DFT results

When a surface Ir atom (bonded to 9 Ir, and to W of the adsorbate; level with the adsorbate-free surface's top heavy atom) beside reacted WCl6 (split into Cl5W (on Ir) and Cl (on Ir)) on bare Ir(111) (coverage 0.98 per nm²) is calculated with RPBE ΔSCF on r2SCAN+rVV10 geometries (remark: its lab check passed, but had no case like this; other products may be lower), the core-level Ir 4f7/2 binding energy (from the Fermi level, calibrated to one measured line) is 60.56 eV and the core-level Ir 4f7/2 binding-energy shift (relative to the substrate's own line) is -0.25 eV.